First-principles data

With DFT (LDA), we obtain for Bi₂Sb₂STe₅ in Cm, no. 8 (remark: without LO-TO splitting) a highest optical phonon frequency at Γ of 169 1/cm.
With rVV10, we obtain for Pb₂GeBr₆ in P-31m, no. 162 (remark: without LO-TO splitting) a highest optical phonon frequency at Γ of 143 1/cm.
Calculations on YPt₃As in I4mm, no. 107 with MACE-MPA-0 (machine-learned potential) (remark: without LO-TO splitting) yield a highest optical phonon frequency at Γ of 291 1/cm.
Calculations on Ti₈Ta₆Al in R-3, no. 148 with PET-MAD-S 1.6 (machine-learned potential) (remark: without LO-TO splitting) yield a highest optical phonon frequency at Γ of 307 1/cm.
Calculations on HfNb2Si2 in P4/mbm with PET-OMat-S (machine-learned potential) (remark: without LO-TO splitting) yield a highest optical phonon frequency at Γ of 439 1/cm.
Calculations on In₂SbTe in P4/mmm, no. 123 with MACE-MPA-0 (machine-learned potential) (remark: without LO-TO splitting) yield a highest optical phonon frequency at Γ of 107 1/cm.
With CHGNet 0.3.0 (machine-learned potential), we obtain for CoCuO₃ in R-3, no. 148 (remark: without LO-TO splitting) a highest optical phonon frequency at Γ of 451 1/cm.
With PET-MAD-S 1.6 (machine-learned potential), we obtain for Sr₄Ca₃Au₂ in C2/m, no. 12 (remark: without LO-TO splitting) a highest optical phonon frequency at Γ of 175 1/cm.
With PET-OMat-S (machine-learned potential), we obtain for Y₃CoTe in P2₁/m, no. 11 (remark: without LO-TO splitting) a highest optical phonon frequency at Γ of 177 1/cm.
With DFT-PBEsol, we obtain for In₆N₃PAs₂ in P31m, no. 157 (remark: without LO-TO splitting) a highest optical phonon frequency at Γ of 490 1/cm.
Calculations on Mg2Cd2STe3 in Cm with DFT-PBEsol (remark: without LO-TO splitting) yield a highest optical phonon frequency at Γ of 288 1/cm.
With rVV10, we obtain for Sc₃CF₃ in R-3, no. 148 (remark: without LO-TO splitting) a highest optical phonon frequency at Γ of 570 1/cm.